Calculated properties

| crystal | space group | case | method | remark | result |
|---|---|---|---|---|---|
| 4H-SiC | P63mc | N on C's site next to a vacancy of C, on the hexagonal site of C and the quasi-cubic site of C, net spin 1 μB at charge +2 and 0 μB at charge +1 | HSE06 | the pair isn't bound at some charges; such values missed their lab check | reorganisation energy λ for q = +2, starting at the q = +1 equilibrium geometry 0.73 eV; Huang–Rhys S of the final charge state +2 after a vertical transition at the geometry of charge state +1 22; effective vibrational energy ħΩ of the charge +2 state along the +2/+1 configuration coordinate 30 meV; reorganisation energy λ for q = +1, starting at the q = +2 equilibrium geometry 0.77 eV; Huang–Rhys S of the final charge state +1 after a vertical transition at the geometry of charge state +2 19; effective vibrational energy ħΩ of the charge +1 state along the +2/+1 configuration coordinate 38 meV |
| Si | - | substitutional In impurity, spin state with total moment 1 μB for defect charge 0 and 0 μB for defect charge -1 | HSE06 | depends on the cell's size; from an extrapolated curve; such values missed their lab check | reorganisation energy λ for q = 0, starting at the q = -1 equilibrium geometry 0.03 eV; Huang–Rhys S of the final charge state 0 after a vertical transition at the geometry of charge state -1 1.4 |
| beta-Si₃N₄ | - | Al incorporated on the Si sublattice paired with C incorporated on the Si sublattice, spin state with total moment 2 μB for defect charge +1 and 1 μB for defect charge 0 | r²SCAN | the same atoms are lower as another defect; one charge would lose its carrier to a band; from an extrapolated curve; such values missed their lab check | reorganisation energy λ for q = +1, starting at the q = 0 equilibrium geometry 0.61 eV; Huang–Rhys S of the final charge state +1 after a vertical transition at the geometry of charge state 0 11 |
| θ-Al2O3 | C2/m | N on O's site, on the O site with 3 Al neighbours at a mean 1.83 Å, net spin 1 μB at charge +2 and 0 μB at charge +1, in a metastable form at charge +1 | HSE06 | such values missed their lab check | reorganisation energy λ for q = +2, starting at the q = +1 equilibrium geometry 2.04 eV; Huang–Rhys S of the final charge state +2 after a vertical transition at the geometry of charge state +1 40; effective vibrational energy ħΩ of the charge +2 state along the +2/+1 configuration coordinate 46 meV; reorganisation energy λ for q = +1, starting at the q = +2 equilibrium geometry 1.79 eV; Huang–Rhys S of the final charge state +1 after a vertical transition at the geometry of charge state +2 37; effective vibrational energy ħΩ of the charge +1 state along the +2/+1 configuration coordinate 42 meV |
| monoclinic HfO2 | P21/c | Ti on Hf's site next to interstitial Li, net spin 0 μB at charge +1 and 1 μB at charge 0 | HSE06 | such values missed their lab check | reorganisation energy λ for q = +1, starting at the q = 0 equilibrium geometry 1.01 eV; Huang–Rhys S of the final charge state +1 after a vertical transition at the geometry of charge state 0 24; effective vibrational energy ħΩ of the charge +1 state along the +1/0 configuration coordinate 36 meV; reorganisation energy λ for q = 0, starting at the q = +1 equilibrium geometry 1.12 eV; Huang–Rhys S of the final charge state 0 after a vertical transition at the geometry of charge state +1 27; effective vibrational energy ħΩ of the charge 0 state along the +1/0 configuration coordinate 35 meV |
| bixbyite In₂O₃ | Ia3̄ | Se incorporated on the O sublattice, spin state with total moment 0 μB for defect charge +6 and 1 μB for defect charge +5 | HISS | it has rearranged away from the named sites; one charge is never the lowest (negative U); an unsure charge correction; from an extrapolated curve; such values missed their lab check | reorganisation energy λ for q = +5, starting at the q = +6 equilibrium geometry 2.36 eV |
| ZnO | - | Ru incorporated on the Zn sublattice, spin state with total moment 4 μB for defect charge +2 and 5 μB for defect charge +1, metastable form of the defect at charge +2 | HISS | a lower electronic state was found; such values missed their lab check | reorganisation energy λ for q = +2, starting at the q = +1 equilibrium geometry 1.81 eV; reorganisation energy λ for q = +1, starting at the q = +2 equilibrium geometry 2.24 eV |
| HfZrO4 | Pc | interstitial N, net spin 0 μB at charge -1 and 1 μB at charge -2 | HSE06 | one charge is never the lowest (negative U); from an extrapolated curve; such values missed their lab check | reorganisation energy λ for q = -2, starting at the q = -1 equilibrium geometry 3.18 eV; Huang–Rhys S of the final charge state -2 after a vertical transition at the geometry of charge state -1 69 |
| baddeleyite (ZrO₂) | - | vanadium incorporated on the Zr sublattice, spin state with total moment 1 μB for defect charge +2 and 0 μB for defect charge +1 | HSE06 | the same atoms are lower as another defect; from an extrapolated curve; such values missed their lab check | reorganisation energy λ for q = +2, starting at the q = +1 equilibrium geometry 1.04 eV; Huang–Rhys S of the final charge state +2 after a vertical transition at the geometry of charge state +1 26 |
| AlN | - | C incorporated on the Al sublattice, spin state with total moment 0 μB for defect charge +1 and 1 μB for defect charge 0 | DD-r2SCAN | such values missed their lab check | reorganisation energy λ for q = +1, starting at the q = 0 equilibrium geometry 1.35 eV |